Crystal; Case; Functional; Remark; Optical effective mass of electrons m*_opt [m₀]; Intraband plasma frequency [eV]
HfS2:Cl (space group P-3m1) with Cl substituting 5.56% of S, [Cl_S] = 1.7×10²¹ cm⁻³; bulk layered material, ordered neutral dopants, lattice constants fixed at pristine r2SCAN+rVV10 values, SOC neglected; r2SCAN on r2SCAN+rVV10 geometries; the same calculation in HSE06 missed its lab check; 0.775; 1.72